At the r2SCAN+rVV10 level, PdSe$_6$Br$_2$ (space group #2) shows a stiffness coefficient c$_{45}$ of -1.8 GPa, a stiffness coefficient c$_{46}$ of -4.6 GPa and a stiffness coefficient c$_{56}$ of 5.4 GPa.